{"compound": "Ca6Sn2O (calcium tin oxide)", "space_group": "P-3m1, trigonal", "system": "neutral He(i), supercell size: 27 atoms", "method": "DFT-r2SCAN", "computed gap between filled and empty levels [eV]": 0.062}